DFT results

Q: What does r2SCAN meta-GGA give for Ti4CaSrBa2O12 (space group I4mm, No. 107)?
A: The calculated band gap is 2.24 eV.

Task: estimate the DFT (PBEsol) result for FrAt (space group Pm-3m) (remark: without LO-TO splitting).
Answer: maximum zone-center phonon frequency (no LO-TO splitting) 45 cm-1

Q: What does DFT (PBEsol) give for the (001) surface of nickel copper selenide (Ni4CuSe8) (space group F-43m, No. 216) (t_film = 4.9 Å)?
A: The density of electronic states g(E) within roughly 0.2 eV on either side of the Fermi level is 0.601 states/eV per atom.

Task: estimate the rSCAN result for a Pb_Sn center (site 1 of 3) in ordered Sn0.3Ge0.6Si0.1 (space group Cm, No. 8) (site fraction 1/9) (remark: doubtful: it includes the strain energy of another functional's geometry).
Answer: ΔE_sub 0.59 eV

Task: estimate the r2SCAN meta-GGA result for the (311) surface of NiGe2 (space group Fm-3m) (8.5 Å film).
Answer: vacuum work function 4.82 eV

Q: What does mTASK give for S substituting for Br in a sheet of RhTeBr (1 in 12) (remark: doubtful)?
A: The ionization energy is 5.32 eV.

Q: What does HSE06 hybrid DFT give for the (010) surface of GaIn2P2Sb (space group Imm2, No. 44) (t_film = 12.5 Å)?
A: The mean NN distance is 2.475 Å, the extent of the slab's atomic coordinates along the surface normal is 10.73 Å and the minimum interatomic distance is 2.370 Å.

Q: What does r2SCAN+rVV10 give for magnesium manganese iodide (Mg2MnI6) (space group P-31m, No. 162) (remark: doubtful)?
A: The CBM effective mass is 1.36 m_0.